First-principles data

monoclinic NiTa5 (space group C2/m) by PET-OMat-S (machine-learned potential) → Hill-averaged shear modulus GH 56.54 GPa, Young's modulus (Voigt–Reuss–Hill average) 154.8 GPa, Voigt-Reuss-Hill Poisson ratio ν_VRH 0.369, longitudinal wave speed cL in a polycrystal 4.183 km s⁻¹, vt (polycrystal) 1.905 km s⁻¹, θD from the mean sound velocity 248.1 K